First-principles data

LaMg$_{8}$(110) slab in I4/mmm, 13.6 Å film
functional: HSEsol
remark: doubtful: it includes the strain energy of another functional's geometry
surface energy σ: 0.81 J m-2

Pt$_{5}$Cr in P4/mmm
functional: PBEsol+DMFT
largest long-lived d-shell local moment in the paramagnetic state: 2.913 Bohr magnetons
maximum equal-time d-shell moment: 3.307 Bohr magnetons

PdMnSrAs$_{2}$(100) slab in I$\bar{4}$m2, 4.2 Å film
functional: LDA+SOC
IP: 4.67 eV

TiSi in C2/c
functional: LAK
DOS within ~0.4 eV of E$_{F}$: 0.421 states/eV per atom

Sn$_{2}$PbBaO$_{6}$ in Pmm2, Sr incorporated on the Ba sublattice (Sr$_{Ba}$), 1 in 4
functional: r2SCAN meta-GGA
unit cell dimension a: 4.100 Å
lattice constant b: 8.195 Å
c: 4.114 Å
average distance from the dopant site to its 12 nearest neighbors: 2.868 Å
relative change in volume per atom: -0.762 %

SnPdScLi in F$\bar{4}$3m
functional: PET-OMAD-S (machine-learned potential)
v$_{L}$ (polycrystal): 4.714 km/s
S-wave velocity of the polycrystalline material: 2.543 km/s
Debye temperature from elastic constants: 330.2 K

Ti$_{2}$Sr$_{2}$AsSbOF$_{2}$ in I4mm
functional: r2SCAN meta-GGA
V/N: 18.6 A^3/atom

RbHS(010) slab in P2$_{1}$/m, 10.1 Å film
functional: HSE06 hybrid DFT
CBM depth below vacuum: 1.41 eV

Ni$_{2}$BaAs$_{2}$O$_{8}$ in R$\bar{3}$, Ge incorporated on the As sublattice (Ge$_{As}$), 1 in 8
functional: HSE06 hybrid DFT
theoretical width of the largest electronic gap close to E$_{F}$: 4.055 eV
theoretical gap between the highest occupied and lowest unoccupied levels: 0.550 eV
net spin magnetic moment per cell: 15 Bohr magnetons
highest spin magnetic moment among all atomic sites: 1.748 Bohr magnetons

CsLiSeO4 in F-43m, (110) surface, 5.8 Å film
functional: HSE06 hybrid DFT
IP: 6.74 eV

Ag$_{4}$Au$_{4}$Pd(001) slab in I4/mmm, 8.0 Å film
functional: r2SCAN meta-GGA
work function: 4.61 eV

ZnPtIrZr(100) slab in I$\bar{4}$m2, 4.1 Å film
functional: DFT (PBEsol)
work function: 4.29 eV